crystal	case	functional	remark	stable charge state across the a-InGaZn4O7 band gap [e]
C replacing O near the interface of an amorphous HfO2 layer on amorphous InGaZn4O7	3.7 Å deep in a-InGaZn4O7, measured from interface 1	TASK	one site in one model; shallow levels aren't counted; includes a wider rearrangement of the stack	4
Si on Al's site near the interface of amorphous Al2O3 on amorphous InGaZn4O7	5.2 Å into the amorphous Al2O3 from interface 1, at a site bonded to 4 O	HSE06	one site in one model; shallow levels aren't counted	1